DFT results

Within ωB97M-V/SMD//B3LYP-D4, the transition state for acid hydrolysis of the Cd-S bond of Cd(OH)(H2O)2-SH (a CdS cluster model) by H3O⁺ in water (3 further explicit waters, etchant at 1 mol/L, hydrolysis; at this point: 2 Cd-O bonds form and Cd-S breaks) is found to have a Wiberg bond index (WBI) for the Cd-S bond to the departing group of 0.07, an intrinsic atomic orbital partial charge on the central cadmium atom of 1.57 e and an IAO charge q(S) of the leaving atom of -0.81 e.